Os1 Si1 Ti1 (No. 46), r²SCAN geometry, c < a < b setting by LAK + Boltzmann transport with a constant mean free path (remark: not checked against measurements) → Δρ⊥/ρ0 (orbital, averaged over three axes, Bλ = 100 T·nm) 1.9 %, Δρ⊥/ρ0 (orbital, averaged over three axes, Bλ = 1000 T·nm) 53 %, longitudinal Lorentz-force magnetoresistance Δρ/ρ0 (three-axis mean, B × mean free path = 100 T nm) 0.58 %, longitudinal Lorentz-force magnetoresistance Δρ/ρ0 (three-axis mean, B × mean free path = 1000 T nm) 12 %
H2S adsorbed on OH-terminated amorphous HfO2 (6.7 OH nm⁻²), adsorbed as the whole molecule, 0.84 per square nanometre by HSE06-D3//r2SCAN+rVV10 (remark: not checked against measurements; one small patch, and a learned potential made the glass) → adsorption energy, negative when adsorption is favourable -0.70 eV
gaseous GaMe2(NH2), name: amidodimethylgallium by binary-encounter-Bethe (BEB) theory on Hartree-Fock orbitals with an ωB97M-V threshold (remark: not checked against measurements) → maximum total EI cross section 11.6 Å², incident electron energy at maximum ionization cross section 76 eV
bare Ir(111), C atom (bonded to F, and to 3 Ir of the surface) of intact adsorbed CF, coverage 0.98 per nm² by r2SCAN ΔSCF on r2SCAN+rVV10 geometries (remark: its lab check passed, but had no case like this) → carbon 1s electron binding energy below the Fermi level after calibration against a single experimental peak 285.66 eV
e + AsFCl2 → F + AsCl2+ + 2e (dissociative ionization, gas phase) by r2SCAN-D4//ωB97X-D3(BJ) (remark: not checked against measurements) → thermodynamic threshold (T = 0 K) 13.17 eV
ullmannite-type PdSbS, after r2SCAN structural relaxation by PBEsol + Boltzmann transport with a constant relaxation time (remark: the same calculation in r2SCAN missed its lab check on Hall coefficients for a constant mean free path; the mean Hall coefficient's sign depends on the scattering that is assumed) → weak-field ordinary Hall coefficient at 295 K -9.46 ×10⁻¹⁰ m³/C
decomposition of adsorbed OH to H and O adatoms over aluminum-terminated gamma-TiAl(110) by harmonic transition-state theory on RPBE//rev-vdW-DF2 → log10 kf(200 °C) in s⁻¹ 7.3, log10 kf(300 °C) in s⁻¹ 8.3, log10 kf(400 °C) in s⁻¹ 9.0, log10 of the backward rate constant in site⁻¹ s⁻¹ at 300 °C and unit coverages -1.2
gaseous (diethylamino)trimethylsilane (SiMe3(NEt2)), C atom (bonded to 3 H and Si; one of 3 alike), free molecule by PBEsol ΔSCF on r2SCAN+rVV10 geometries → C 1s ionization potential (IP, relative to vacuum, aligned to one experimental line) 289.61 eV, C 1s core-level shift with respect to C bound to 4 H atoms in gaseous CH4 -1.23 eV
amorphous In-Zn oxide (In:Zn = 1:1), O atom (bonded to 4 Zn; 3.68 Å from the defect) at interstitial H (charge +1; as a hydroxyl; nearest metals Zn at 2.5 Å, Zn at 2.6 Å, Zn at 2.6 Å, Zn at 2.7 Å and Zn at 2.7 Å) by r²SCAN (remark: not checked against measurements; a learned potential made the glass; the structure isn't a minimum in HSE06; includes a lasting rearrangement of the glass; without the cell's charged background, about 0.2 eV higher per unit of positive charge; with the core hole its sign may differ) → initial-state O 1s core-level binding energy shift relative to the O average in the defect-free film 0.10 eV, ΔEB(O 1s, initial state) with respect to the same site in the defect-free cell 0.17 eV
baddeleyite (zirconia), Ga interstitial (Ga_i), in the lowest-energy configuration along its migration path by GGA-PBEsol (remark: a rival form or path lies close; not checked against measurements) → lowest principal value of the elastic dipole tensor for q = +3, EF = E_VBM (positive = expansive) -1.4 eV, elastic dipole tensor, middle principal component, q = +3, EF at VBM, positive if the defect expands the lattice 9.4 eV, highest principal component of the elastic dipole tensor, P_max (charge state +3, Fermi level at the valence band maximum, positive for expansion of the host) 19.4 eV
O-deficient site (V_O) with 2 F added, close to the a-SiO2/a-InGaZnO4 interface, 0.8 Å into the a-InGaZnO4 from interface 1 by r²SCAN (remark: one site in one model; a lower structure may be missing; not checked against measurements) → binding energy of 2 F relative to free atoms (positive = bound), with the Fermi level at midgap of amorphous InGaZnO4 8.05 eV, total binding energy with respect to 2 isolated F atoms (positive = stable), Fermi level at the a-InGaZnO4 conduction band edge 9.56 eV
amorphous InGaZnO4 (a-InGaZnO4), Ga atom (bonded to 4 O; 3.05 Å from the defect) at interstitial H (charge -1; as H on metal; nearest metals In at 1.8 Å, In at 2.0 Å, Ga at 3.0 Å, Ga at 3.0 Å and In at 3.1 Å) by HSE06 on r2SCAN geometries (remark: such values missed their lab check; a learned potential made the glass; usually not the lowest form at this charge; includes a lasting rearrangement of the glass) → C_Q (e²qQ/h) of ⁷¹Ga 20.9 MHz
w-AlN:Yb with Yb at 25% of cation sites, zero pressure, single Al36Yb12N48 SQS realization, lowest switching path found with all atoms free to move independently, 48 f.u. by HSE06 on r2SCAN+rVV10 geometries (remark: 4f levels left out) → computed VBM–CBM gap (at the transition state) 4.13 eV
gas-phase protolysis Ru(EtCp)2 + HCl → Ru(EtCp)Cl + EtCpH, EtCpH: 1-ethylcyclopentadiene by r2SCAN-D4//ωB97X-D3(BJ) (remark: the same calculation in ωB97M-V missed its lab check on activation energies; the saddle lies below the separated products) → enthalpy of activation at 298 K (singlet pathway, from separated reactants) 111.3 kJ/mol
reaction Ru(acac)3* → Ru(acac)2* + acac* on Ru(0001) precovered with 3.8 NH per nm², 1.59 nm² cell, acac: acetylacetonate by harmonic transition-state theory on rev-vdW-DF2 (remark: this method missed its lab check on clean surfaces' barriers; the barrier may be too high, as the path starts above the reactants' lowest state; DFT didn't follow the whole path; may be too fast, as any rise to the separated fragments isn't counted) → log10 kf(200 °C) in s⁻¹ 6.7, log10 kf(300 °C) in s⁻¹ 7.7, log10 kf(400 °C) in s⁻¹ 8.4
splitting of RhH(PF3)3* into co-products RhH(PF3)2* and PF3* on the (111) face of rhodium by harmonic transition-state theory on optB88-vdW//rev-vdW-DF2 (remark: the same calculation in rev-vdW-DF2 missed its lab check on barriers; a bond is so stretched that an adsorbate may be little more than its pieces; a ligand is bound by another atom than usual; no saddle was found on the path) → log10 of the backward rate constant in site⁻¹ s⁻¹ at 300 °C and unit coverages 7.9
methylated a-SiO2 slab modeling SiOCH, bearing 2.8 Si-CH3 groups and 1.4 OH groups per nm², reaction CHO2* + H2 → HCOOH + H* at a full inhibitor layer of HCOOH (bound by HCOOH + OH* → CHO2* + H2O; 1.4 per nm²), lateral cell area 1.45 nm², under 10 Pa of gas by transition-state theory on rev-vdW-DF2//r2SCAN+rVV10 (remark: r2SCAN+rVV10 missed its lab check on layers' densities and losses; one patch of a glass that a learned potential made; the loss may only thin the layer; the slab may have a lower form) → log10 of the site-normalised net rate (s⁻¹) at 150 °C, parallel reactions not considered -18.9, log10 of the site-normalised net rate (s⁻¹) at 250 °C, parallel reactions not considered -14.9, log10 of the site-normalised net rate (s⁻¹) at 350 °C, parallel reactions not considered -12.2, log10 of the site-normalised net rate (s⁻¹) at 450 °C, parallel reactions not considered -10.2
sphalerite-type cadmium telluride, Au replacing Cd (Au_Cd) by r2SCAN+rVV10 → nearest-neighbour distance dNN of Au (neighbour: Te), charge 0 2.71 Å, off-centre displacement of the Au atom at charge 0 0.05 Å
CuAu-ordered Ga0.5Al0.5As (No. 115), Pt replacing Ga (Pt_Ga), alloy with ordered site occupancies by DD-RSH-CAM → nearest-neighbour distance dNN of Pt (neighbour: As), charge +2 2.40 Å, off-centre displacement of the Pt atom at charge +2 0.05 Å, nearest-neighbour distance dNN of Pt (neighbour: As), charge +1 2.42 Å, off-centre displacement of the Pt atom at charge +1 0.01 Å, nearest-neighbour distance dNN of Pt (neighbour: As), charge 0 2.42 Å, off-centre displacement of the Pt atom at charge 0 0.11 Å
gas-phase reaction Sc(MeCp)3 → Sc(cyclo[C(CH2)CHCHCHCH])(MeCp) + MeCpH, MeCpH: 1-methylcyclopentadiene by transition-state theory on ωB97M-V//PBE0-D3(BJ) with Lindemann falloff (remark: this method missed its lab check on main-group rates; the saddle lies below the separated products; a bond opens before this saddle, over an unknown barrier) → upper bound on the rate constant as log10(k/s⁻¹), 300 °C, 100 Pa N2 -5.3
theta-CuGa2 by r2SCAN with spin–orbit coupling (remark: not checked against measurements) → ρ₀λ product along a (constant mean free path approximation) 8.97 ×10⁻¹⁶ Ω m², ρ₀λ product along c (constant mean free path approximation) 13.1 ×10⁻¹⁶ Ω m², ρλ averaged over directions at constant λ 10.0 ×10⁻¹⁶ Ω m²
the gas-phase oxidative addition Cu(hfac) + SiH4 → CuH(SiH3)(hfac), hfac: hexafluoroacetylacetonate by ωB97M-V//ωB97X-D3(BJ) (remark: this method missed its lab check on transition metals' reaction enthalpies; a species has a lower, rearranged form; a species is a high-lying triplet, not what would really form) → enthalpy of reaction at 298 K 214.8 kJ/mol, ΔG_rxn (100 °C, 1 bar) 254.9 kJ/mol, ΔG_rxn (200 °C, 1 bar) 266.1 kJ/mol, ΔG_rxn (300 °C, 1 bar) 277.1 kJ/mol, ΔG_rxn (400 °C, 1 bar) 287.9 kJ/mol
Co(C2H5)Cl adsorbed on Co(0001) by optB88-vdW//rev-vdW-DF2 (remark: the same calculation in rev-vdW-DF2 missed its lab check) → formation energy relative to Co(s), CH4(g), HCl(g) and H2(g) 0.39 eV
isolated neutral Sr–Pt diatomic system, CM-frame energies, classical scattering off the repulsive wall of the lowest electronic state found by scalar-relativistic PBE0 (remark: not checked against measurements) → σMT(E = 100 eV) 4.98 Å², σMT(E = 300 eV) 3.31 Å², σMT(E = 1000 eV) 1.93 Å², σMT(E = 3000 eV) 1.07 Å²